At the LAK on r²SCAN geometries level, a Zn atom (bonded to 4 O; 3.81 Å from the defect) at an O vacancy (charge 0; the missing O was bonded to 1 Ga and 3 Zn; nearest metals Zn at 1.4 Å, Ga at 1.7 Å, Zn at 1.9 Å, Zn at 2.4 Å and Zn at 3.4 Å) in amorphous gallium-zinc oxide (1:2 Ga:Zn) (remark: such values missed their lab check; a learned potential made the glass) shows a ⁶⁷Zn NQCC (C_Q) of -11.6 MHz.